DFT results

compound & symmetry & theory & density of states at the Fermi energy [per eV per atom] \\
\hline
Mg$_3$La$_2$Ca & P4/mmm & r²SCAN & 0.76 \\